DFT results

compound & system & theory & remark & result \\
\hline
hydroxyl-terminated wurtzite ZnO(0001) with bridging OH at a surface density of 5.6 nm⁻² & surface Zn atom (bonded to 3 O, and to Br of the adsorbate; 1.4 Å below the adsorbate-free surface's top heavy atom; one of 2 alike) beside reacted HBr (split into Br (on Zn) and H (on O)), surface coverage 0.92 nm⁻² & r²SCAN on r²SCAN+rVV10 geometries & the slab has an unscreened polarization field; other products may be lower & Zn Bader charge (ground state) 1.22 e; Q$_{Bader}$ of Zn (final state, incl. core-hole charge) 1.77 e; range (max − min) of Zn 2p3/2 shifts over like atoms in the initial-state approximation 0.17 eV \\
amorphous InGaZnO4 with 6.9 OH per nm² & Zn atom (bonded to 2 O of the surface) of the adsorbed product of the step O-H* + O-ZnEt* → (O)2Zn* + C2H6 (earlier: ZnEt2 binds at O-H and loses Et as C2H6), coverage 0.86 per nm² & r²SCAN on r²SCAN+rVV10 geometries & one small patch, and a learned potential made the glass; the surface is metastable, as it has a lower form; the product may have lower forms & Zn Bader charge (ground state) 1.18 e; Q$_{Bader}$ of Zn (final state, incl. core-hole charge) 1.73 e; ΔN$_{Bader}$ of the adsorbate (core-hole state minus ground state, overestimates charge transfer) 0.45 \\